DFT results

Ca2BiGaO6 (P21/c) / DFT-r2SCAN / electron density-of-states effective mass 0.62 mₑ / Nc at room temperature 1.2e+19 per cm³ / energy separation to the next conduction band 1.43 eV / hole effective mass mh* 3.9 mₑ / hole DOS mass mdh 6.5 mₑ / NV (300 K) 4.2e+20 per cm³
monoclinic Na2PuGeS4 (P2/m, no. 10) / DFT-r2SCAN / electron density-of-states effective mass 19 mₑ / Nc at room temperature 2e+21 per cm³ / gap to the next-higher conduction band in the same spin channel 0.00 eV / hole effective mass mh* 1.2 mₑ / hole DOS mass mdh 4.2 mₑ / NV (300 K) 2.2e+20 per cm³
super-tetragonal bismuth ferrite / r2SCAN+U / electron density-of-states effective mass 0.38 mₑ / Nc at room temperature 5.8e+18 per cm³ / gap to the next-higher conduction band in the same spin channel 0.73 eV / hole effective mass mh* 0.91 mₑ / hole DOS mass mdh 2.0 mₑ / NV (300 K) 7.3e+19 per cm³
CuCd2GaS4 (Cm) / DFT-r2SCAN / electron density-of-states effective mass 0.15 mₑ / Nc at room temperature 1.4e+18 per cm³ / energy separation to the next conduction band 1.34 eV / hole effective mass mh* 0.96 mₑ / hole DOS mass mdh 2.3 mₑ / NV (300 K) 8.6e+19 per cm³
monoclinic Rb2Nb2P2S11 (P2_1/m, no. 11) / r2SCAN+rVV10 / electron density-of-states effective mass 3.8 mₑ / Nc at room temperature 1.9e+20 per cm³ / energy separation to the next conduction band 0.00 eV / hole effective mass mh* 5.1 mₑ / hole DOS mass mdh 6.5 mₑ / NV (300 K) 4.1e+20 per cm³
YHfSbO6 (P-31c) / DFT-r2SCAN / electron density-of-states effective mass 0.62 mₑ / Nc at room temperature 1.2e+19 per cm³ / energy separation to the next conduction band 0.26 eV / hole effective mass mh* 5.5 mₑ / hole DOS mass mdh 19 mₑ / NV (300 K) 2e+21 per cm³
Li2CdSiS4 (Pmn21) / DFT-r2SCAN / electron density-of-states effective mass 0.34 mₑ / Nc at room temperature 4.9e+18 per cm³ / energy separation to the next conduction band 0.50 eV / hole effective mass mh* 1.7 mₑ / hole DOS mass mdh 3.0 mₑ / NV (300 K) 1.3e+20 per cm³
rhombohedral Mg2InNbO6 (R3, no. 146) / DFT-r2SCAN / electron density-of-states effective mass 3.0 mₑ / Nc at room temperature 1.3e+20 per cm³ / energy separation to the next conduction band 0.57 eV / hole effective mass mh* 2.5 mₑ / hole DOS mass mdh 4.9 mₑ / NV (300 K) 2.7e+20 per cm³
orthorhombic Na2CaCuBr5 (Cmc2_1, no. 36) / r2SCAN+rVV10 / electron density-of-states effective mass 0.31 mₑ / Nc at room temperature 4.4e+18 per cm³ / energy separation to the next conduction band 0.46 eV / hole effective mass mh* 3.5 mₑ / hole DOS mass mdh 4.9 mₑ / NV (300 K) 2.7e+20 per cm³
monoclinic C7H12N4O3S (P2_1, no. 4) / r2SCAN+rVV10 / electron density-of-states effective mass 2.9 mₑ / Nc at room temperature 1.2e+20 per cm³ / energy separation to the next conduction band 0.34 eV / hole effective mass mh* 10 mₑ / hole DOS mass mdh 6.5 mₑ / NV (300 K) 4.1e+20 per cm³
monoclinic Ca2GdOsO6 (C2/m, no. 12) / DFT-r2SCAN / electron density-of-states effective mass 1.9 mₑ / Nc at room temperature 6.8e+19 per cm³ / gap to the next-higher conduction band in the same spin channel 0.28 eV / hole effective mass mh* 3.8 mₑ / hole DOS mass mdh 4.6 mₑ / NV (300 K) 2.4e+20 per cm³
monoclinic KRhVS3 (P2_1/m, no. 11) / DFT-r2SCAN / electron density-of-states effective mass 7.3 mₑ / Nc at room temperature 4.9e+20 per cm³ / gap to the next-higher conduction band in the same spin channel 0.00 eV / hole effective mass mh* 2.4 mₑ / hole DOS mass mdh 2.9 mₑ / NV (300 K) 1.2e+20 per cm³